Simulation summary

Task: estimate the GGA-PBEsol result for the (11-20) face of Ti2NbMoC4 (R-3m) (7.7 Å thick film).
Answer: E_vac − E_F 3.9 eV

Q: What does HSEsol give for the (0001) face of Ti2VMo2 (R-3m) (4.5 Å thick film)?
A: The E_vac − E_F is 3.5 eV.